Calculations on a sheet of Bi2Sb2SeTe5 in C2/m (3 layers) with HSE06@PBE yield an electron affinity (EA) of 4.42 eV.
With r²SCAN, we obtain for the (10-10) surface of C14 YOs2 in P63/mmc (4.5 Å film) an E_surf of 2.24 J m-2.
With GGA-PBE, we obtain for Hf4Ti2C3N3 in C2/m (remark: doubtful: it includes the strain energy of another functional's geometry) a formation energy of -1.43 eV per atom.
With GGA-PBE, we obtain for a (001) film of ZrNi (about 8 Å thick, with Al for the outermost Ni) a work function of 4.22 eV.
Calculations on InGaTe5 in I-4 with GGA-PBEsol yield a formation energy of -0.20 eV per atom.
With GGA-PBEsol, we obtain for the (010) surface of BaCuF4 in Cmc21 (21.4 Å thick film) an E_surf of 0.28 J m-2.
Calculations on the (010) surface of PdNiSi2 in Pmc21 (11.7 Å thick film) with GGA-PBEsol yield an E_surf of 2.05 J m-2.
With GGA-PBE, we obtain for Mg5HgSTe2Se3 in Cm (remark: doubtful: it includes the strain energy of another functional's geometry) a Mg5HgSTe5–Mg5HgSSe5 mixing energy (Cm endmembers as reference) of 21.13 meV per atom.
Calculations on LiLaIn3Ga3 in P-4m2 with PET-OMat-S (machine-learned potential) yield a LiLaIn6–LiLaGa6 mixing energy (P4/mmm endmembers as reference) of 22.6 meV per atom.
With GGA-PBEsol, we obtain for Ni substituting for Cu in Co5Cu in P-62m (25% Ni) a density of states within about 0.4 eV of the Fermi energy of 0.903 states/eV per atom, a spin polarization P close to the Fermi level of -55.65 %, a cell spin magnetic moment of 32.1 μB and a maximum local spin moment of 1.587 μB.
With HSE, we obtain for the (11-20) surface of ordered AlP0.5Sb0.5 in R3m (10.3 Å thick film) an ionization potential (IP) of 5.36 eV.
Calculations on a neutral nitrogen vacancy (site 2 of 6) in ZnAl6SnN8 in Pm (cell size N_atoms = 32) with TPSS (remark: doubtful) yield a cell spin magnetic moment of 0.407 μB and a maximum local spin moment of 0.038 μB.
Calculations on Cs4Sn3PbCl12 in Im-3m with PBE+D3(BJ) yield a hole effective mass (harmonic mean over directions) of 0.096 m₀.
Calculations on ZrTaC2 in R-3m with SevenNet-0 (machine-learned potential) yield a formation energy of -0.81 eV per atom.
Calculations on scandium tantalate (ScTaO4) in Cmc21 with GGA-PBEsol yield a mean atomic volume of 12.6 Å^3/atom.
Calculations on S substituting for N (next to 3 Ta and 3 V) in TaNbVN3 in P3m1 (1 in 12) with GGA-PBE (remark: doubtful: it includes the strain energy of another functional's geometry) yield a substitution energy of 1.96 eV.